| Formula | Space group | Case | Functional | Remark | Result |
|---|---|---|---|---|---|
| A-type lanthana | - | O-site vacancy next to a H interstitial, charge -3, spin 1, on the O site with 4 La at a mean 2.39 Å, about C3v symmetry, nucleus: La with 7 O at 2.36 to 2.87 Å and 1 H at 2.38 Å, 3.76 Å from the atom with the most spin | DD-PBE0 on HSE06 geometries | hardly checked against measurements for such a metal; not fully relaxed; the orbital term is left out, and may be large; the isotropic part lacks core polarization | ¹³⁹La Fermi contact hyperfine coupling -7.99 MHz; axial component T of the ¹³⁹La A-tensor (A∥ = a_iso + 2T) -0.35 MHz |
| monoclinic HfO2 | P21/c | C on O's site next to Sc on Hf's site, charge 0, at a 3-fold site of O, C1 symmetry, local vibrational mode: the only one, mainly a stretch of O-C | DFT-r2SCAN | its lab check passed, but had no case like this | harmonic isotope shift ν(¹³C) − ν(¹²C) for substitution of the defect C atom -26.8 cm-1; change in harmonic vibrational frequency on ¹⁸O labelling of one ¹⁶O lying 1.40 Å from the C of the defect -18.0 cm-1 |
| tetragonal ditungsten nitride | I41/amd | isolated [110] wire in vacuum, 0.78 nm in diameter,, 24 atoms per repeat, as W16N8 | DFT-r2SCAN | this method missed its lab check on elements' work functions; partly reconstructed from the ideal cut; magnetic here, unlike the bulk, perhaps spuriously | work function Φ 4.46 eV |
| initially bare Mo(100), then modified (added Cl: 7.6 per nm²) | - | recoil ejection of MoCl2 from the surface, kick along the outward normal to the group MoCl2 as a whole with ligands that it shared with its neighbours, which has 9 Mo-Mo and 2 Cl-Mo bonds to the surface and whose Mo lies 2.03 Å below the highest atom, 0.79 nm² cell at 0 K | r2SCAN molecular dynamics | not checked against measurements | estimated kinetic energy of outward center-of-mass motion of escaped MoCl2 for a recoil of 12.73 eV 4.45 eV |